First-principles data

Co4Au5 in I4/mmm / DFT (PBEsol) / magnetic moment: 0.82 μB/atom
Ni2CoCuIn2 in P3m1, +1.5% biaxial strain in the (0001) plane / TM / magnetic moment: 0.21 μB/atom
Re3Se2Te4 in P-6m2 / HSEsol / magnetic moment: 0.23 μB/atom
ScHfCoZn in P4mm / DFT (PBEsol) / magnetic moment: 0.06 μB/atom
NiAl2S4 in C2/m / PBEsol+SOC / magnetic moment: 0.00 μB/atom
TiZrVTe6 in Cm, -0.8% biaxial strain in the (001) plane / rVV10 / magnetic moment: 0.18 μB/atom
Mn2NiZnC in P4/mmm, spins parallel / DFT (LDA) / magnetic moment: 0.77 μB/atom
CaRuPb2O6 in R-3, +4.5% uniaxial strain along [1-100] / r2SCAN+rVV10 / magnetic moment: 0.20 μB/atom